Au6Cd7F2 (Immm)
functional: r2SCAN+rVV10
total magnetic moment per atom: 0.00 μB/atom

Ca₃ErGa₂ (Pmn2₁, orthorhombic)
functional: r2SCAN meta-GGA
remark: 4f moments left out
total magnetic moment per atom: 0.00 μB/atom

Br₂ClNaO₂ (C2, monoclinic)
functional: r2SCAN meta-GGA
total magnetic moment per atom: 0.00 μB/atom

Ho₂Sb₃Te (P4mm, tetragonal)
functional: r2SCAN+rVV10
remark: 4f moments left out
total magnetic moment per atom: 0.00 μB/atom

sodium lanthanum sulfide (NaLaS₂) (Fd-3m, cubic)
functional: r2SCAN meta-GGA
total magnetic moment per atom: 0.00 μB/atom

AlCa₂Hg (P4/mmm, tetragonal)
functional: r2SCAN meta-GGA
total magnetic moment per atom: 0.00 μB/atom

Ca₃Ga₂P₄ (C2/c, monoclinic)
functional: r2SCAN meta-GGA
total magnetic moment per atom: 0.00 μB/atom

Pb₃RhSr (P-6m2, hexagonal)
functional: DFT (PBEsol)
total magnetic moment per atom: 0.00 μB/atom

Ac₂CdO₄ (P4₂/nmc, tetragonal)
functional: r2SCAN meta-GGA
total magnetic moment per atom: 0.00 μB/atom

Al₄As₂O₉ (Pbam, orthorhombic)
functional: r2SCAN+rVV10
total magnetic moment per atom: 0.00 μB/atom

brucite magnesium hydroxide (P-3m1, trigonal)
functional: rev-vdW-DF2
total magnetic moment per atom: 0.00 μB/atom

TaO2F (P4/mmm)
functional: r2SCAN+rVV10
total magnetic moment per atom: 0.00 μB/atom

TaNbSe6 (P21/m)
functional: DFT (PBE)
total magnetic moment per atom: 0.00 μB/atom

Li2PdPt (I4/mmm)
functional: r2SCAN+rVV10
total magnetic moment per atom: 0.00 μB/atom

NaPPt (P-6m2, hexagonal)
functional: DFT (PBEsol)
total magnetic moment per atom: 0.00 μB/atom

Au₃Cs₄Pt (P2/m, monoclinic)
functional: r2SCAN+rVV10
total magnetic moment per atom: 0.00 μB/atom